First-principles data

trigonal tungsten hemicarbide (space group #162), vacancy-mediated migration of La, occupying the W lattice site, associated with a missing W atom by RPBE on r2SCAN geometries (remark: not checked against measurements) → vacancy–solute binding energy, positive for attraction 2.13 eV
orthorhombic molybdenum mononitride (space group #62), vacancy-mediated migration of Nb, on the Mo site, paired with a V_Mo, axes b < c < a by RPBE on r2SCAN geometries (remark: not checked against measurements; the perfect host can distort, which makes this less sure) → vacancy–solute binding energy, positive for attraction 0.19 eV
hexagonal niobium diboride (space group #191), vacancy-mediated migration of Pd, occupying the Nb lattice site, associated with a missing Nb atom by DFT (r2SCAN) (remark: not checked against measurements; the ideal crystal is unstable in this method) → vacancy–solute binding energy, positive for attraction 0.15 eV
Nb2N (space group P-31m), Bi migration by the vacancy mechanism, on Nb's site, paired with a vacancy of Nb by RPBE on r2SCAN geometries (remark: not checked against measurements; the host rearranges differently round the pair and the lone vacancy) → vacancy–solute binding energy, positive for attraction 1.56 eV
tetragonal niobium trialuminide (space group #139), vacancy-mediated migration of Ir, occupying the Al lattice site, associated with a missing Al atom by DFT (r2SCAN) (remark: not checked against measurements) → vacancy–solute binding energy, positive for attraction -0.18 eV
tetragonal TaTiN2 (space group #141), vacancy-mediated migration of Zn, ordered compound, not a random alloy, X_N–V_N pair (X = migrating atom) by RPBE on r2SCAN geometries (remark: not checked against measurements) → vacancy–solute binding energy, positive for attraction 0.51 eV
NbC (space group Fm-3m), Sn migration by the vacancy mechanism, on Nb's site, paired with a vacancy of Nb by PBEsol on r2SCAN geometries (remark: not checked against measurements; the ideal crystal is unstable in this method) → vacancy–solute binding energy, positive for attraction 0.01 eV
cubic rhodium aluminide (space group #221), vacancy-mediated migration of Sn, starting from Sn_Rh + V_Rh, lowest-energy pair with Sn moved to the Al site by RPBE on r2SCAN geometries (remark: not checked against measurements; may not be converged with the cell's size; the host rearranges differently round the pair and the lone vacancy) → vacancy–solute binding energy, positive for attraction 0.44 eV
CuAl2 (space group I4/mcm), Sb migration by the vacancy mechanism, on Al's site, paired with a vacancy of Al by optB86b-vdW on r2SCAN geometries (remark: not checked against measurements) → vacancy–solute binding energy, positive for attraction 0.26 eV
cubic tantalum(IV) carbide (space group #225), vacancy-mediated migration of Sn, occupying the C lattice site, associated with a missing C atom by DFT (r2SCAN) (remark: not checked against measurements) → vacancy–solute binding energy, positive for attraction 0.32 eV
MoSi2 (space group I4/mmm), Mg migration by the vacancy mechanism, on Si's site, paired with a vacancy of Si by RPBE on r2SCAN geometries (remark: not checked against measurements; may not be converged with the cell's size) → vacancy–solute binding energy, positive for attraction -0.14 eV
cubic hafnium(IV) carbide (space group #225), vacancy-mediated migration of Mo, occupying the Hf lattice site, associated with a missing Hf atom by DFT (r2SCAN) (remark: not checked against measurements) → vacancy–solute binding energy, positive for attraction 0.81 eV
cubic ruthenium monosilicide (space group #221), vacancy-mediated migration of Na, occupying the Si lattice site, associated with a missing Si atom by RPBE on r2SCAN geometries (remark: not checked against measurements; may not be converged with the cell's size) → vacancy–solute binding energy, positive for attraction -0.30 eV
cubic hafnium(III) nitride (space group #225), vacancy-mediated migration of Mg, occupying the Hf lattice site, associated with a missing Hf atom by optB86b-vdW on r2SCAN geometries (remark: not checked against measurements) → vacancy–solute binding energy, positive for attraction 0.03 eV
tetragonal Nb4N3 (space group #139), vacancy-mediated migration of Pd, occupying the Nb lattice site, associated with a missing Nb atom by PBEsol on r2SCAN geometries (remark: not checked against measurements) → vacancy–solute binding energy, positive for attraction 0.33 eV
orthorhombic nickel monosilicide (space group #62), vacancy-mediated migration of Be, substitutional on the Si site, paired with a Si vacancy, b < a < c setting by RPBE on r2SCAN geometries (remark: not checked against measurements) → vacancy–solute binding energy, positive for attraction -0.15 eV
hexagonal molybdenum monophosphide (space group #187), vacancy-mediated migration of Ga, occupying the P lattice site, associated with a missing P atom by DFT (r2SCAN) (remark: not checked against measurements) → vacancy–solute binding energy, positive for attraction 0.00 eV
cubic cobalt disilicide (space group #225), vacancy-mediated migration of Fe, occupying the Co lattice site, associated with a missing Co atom by PBEsol on r2SCAN geometries (remark: not checked against measurements) → vacancy–solute binding energy, positive for attraction 0.08 eV
cubic AlOs (space group #221), vacancy-mediated migration of In, occupying the Os lattice site, associated with a missing Os atom by RPBE on r2SCAN geometries (remark: not checked against measurements) → vacancy–solute binding energy, positive for attraction 0.25 eV
hexagonal dipalladium silicide (space group #189), vacancy-mediated migration of In, occupying the Pd lattice site, associated with a missing Pd atom by RPBE on r2SCAN geometries (remark: not checked against measurements; the host rearranges differently round the pair and the lone vacancy) → vacancy–solute binding energy, positive for attraction 0.35 eV